First-principles data

optB88-vdW//rev-vdW-DF2 predicts that wurtzite AlN in P63mc (remark: not checked against measurements) has a free energy of formation at 200 °C from solid aluminum and N2 gas at 1 bar, with harmonic phonons of -1.393 eV per atom, a free energy of formation at 300 °C from solid aluminum and N2 gas at 1 bar, with harmonic phonons of -1.339 eV per atom and a free energy of formation at 400 °C from solid aluminum and N2 gas at 1 bar, with harmonic phonons of -1.286 eV per atom.

r2SCAN+rVV10 gives wurtzite ZnSe, 180° domain wall, (10-10) wall plane (zigzag inversion domain boundary of IDB* type, (0001) biaxial strain of -3%) a d_mean(Zn) inside a domain of 2.412 angstrom, an average bond length of Zn at the domain wall of 2.405 angstrom and a mean Zn bond length at the transition state for domain-wall motion of 2.386 angstrom.